DFT results

Cd2SeTe [P-4m2] / PBEsol / volume 31 Å³ per atom
Sn6SiGe [P-4m2], 1 + 1 superlattice / PBEsol / density 5.410 g/cm³ / mean distance to the nearest neighbour 2.693 Å / lattice constant a 4.445 Å / lattice constant c 12.63 Å / mean distance from Si to its 4 nearest neighbours 2.644 Å / mean distance from Ge to its 4 nearest neighbours 2.676 Å
ordered In0.5Ga0.5S, 2D sheet, two layers, parallel, S over a hollow / HSE06@PBE / calculated smallest direct gap 2.317 eV
Hf2Zr2H7O [Pm, No. 6], 2 + 2 superlattice / SevenNet-l3i5 (machine-learned potential) / volume 10 Å³ per atom
Hf2ZrSnH8 [R-3m, No. 166], 1 + 1 superlattice / r²SCAN / volume 10 Å³ per atom
MoTe2, sheet, two layers, turned 180°, Te over Mo / PBE+D3(BJ) / ionization potential 4.7 eV
Rb2Li2SeS [P21/m], 4 + 4 superlattice / r²SCAN / hole mass (harmonic mean over directions) 1.212 m_e
ZrS2, 2D sheet / LDA / electron affinity 5.8 eV
GeBi2Te4, 2D sheet / rev-vdW-DF2 / ionization potential 5.4 eV
Cd3ZnS2TeSe [Pm], 1 + 1 superlattice / PBE / mean electron mass 0.08 electron masses
MgFeS2O8 [C2/m], 1 + 1 superlattice / HSE06 / calculated band gap 4.3 eV
WS2, 2D sheet, two layers, parallel, S over W / LDA (remark: doubtful) / ionization potential 5.5 eV
AsSbSe2Te, 2D sheet, two layers, parallel, Se over Se / PET-MAD-S 1.6+D3(BJ) (machine-learned potential) / binding energy of the two layers 0.202 J/m²
chalcopyrite CuGaS2 / BLYP / hole mass (harmonic mean over directions) 0.330 m_e [experiment: hole mass = 0.69 m_e (chalcopyrite)]
BiSbSeTe2, 2D sheet, two layers, turned 180°, Te over Se / PBE+D3(BJ) (remark: doubtful) / electron affinity 4.4 eV
Li2VSe2 [Fmm2, No. 42] / PBEsol / density of states within about 0.4 eV of the Fermi level 0.529 states/eV per atom / spin polarisation near the Fermi level 73.71 % / largest spin moment on one atom 2.514 μB
ordered Mo0.5W0.5Si2 [P4/mmm, No. 123], 1 + 1 superlattice / LAK (remark: doubtful: it includes the strain energy of another functional's geometry) / energy of formation -0.3 eV per atom
InS, 2D sheet, two layers, turned 180°, S over a hollow / r²SCAN / ionization potential 6.3 eV
ordered In0.5Ga0.5Te, 2D sheet / PBE+D3(BJ) / calculated band gap 1.4 eV
ordered In0.5Ga0.5Se, 2D sheet / PBE+D3(BJ) (remark: doubtful) / electron affinity 4.4 eV
ZnIn2S4, sheet, two layers, turned 180°, S over a deeper S / PBE+D3(BJ) / lattice constant a 3.876 Å / mean distance to the nearest neighbour 2.440 Å / height between the outermost atoms 21.72 Å / spacing of the two layers' centres 12.23 Å
MoB2 [P63/mmc] / PBEsol / energy of formation -0.5 eV per atom [experiment: MoB2 (hexagonal, P6/mmm): formation enthalpy = -96.2 kJ/mol (298 K)]
CrFeCN [P3m1, No. 156], 1 + 1 superlattice / BLYP / density of states within about 0.4 eV of the Fermi level 0.741 states/eV per atom / spin polarisation near the Fermi level -5.43 % / largest spin moment on one atom 1.372 μB
PtO2, 2D sheet, two layers, turned 180°, O over O / rSCAN / ionization potential 7.4 eV
HCaOCl [P6_3mc, No. 186] / r2SCAN+D3(BJ) / mean electron mass 0.42 electron masses
YScAlInN4 [Pm, No. 6], 2 + 2 superlattice / r²SCAN / mean distance from In to its 6 nearest neighbours 2.319 Å / mean distance from Al to its 6 nearest neighbours 2.273 Å
InAlN2 [P3m1] / PBEsol / volume 13 Å³ per atom
MnPtPdNi [Pmmm] / PBE / density of states within about 0.4 eV of the Fermi level 0.915 states/eV per atom / spin polarisation near the Fermi level 12.02 % / largest spin moment on one atom 3.420 μB
In2AlGaN2As2 [Pmm2], 1 + 1 superlattice / BLYP / density of states within about 0.4 eV of the Fermi level 0.230 states/eV per atom
CoCl2, 2D sheet / HSE06 / calculated band gap 3.6 eV
SrH2 [Fm-3m, No. 225] / HSE06 / calculated band gap 1.7 eV
H2Cd2O2BrCl [P3m1, No. 156], 3 + 3 superlattice / SevenNet-l3i5 (machine-learned potential) / energy of formation -1.1 eV per atom